First-principles data

Compound  Space group  Method  Remark  Energy of mixing ΔE_mix (reference states: MgPb2SnTe4 and MgPb2SnS4, both in space group P2/m) [meV/atom]
MgPb2SnTe2S2  P2/m  DFT (LDA)  doubtful: the cell and its end members may not have kept one structure  94.97